Ziman's formula (on r²SCAN's electron-phonon coupling, with PBEsol's spin-orbit correction) gives HfZrW4 (space group #216) a (1/ρ)(dρ/dT) of the phonon-limited resistivity at 300 K in r2SCAN with any SOC correction of 0.363 % per K.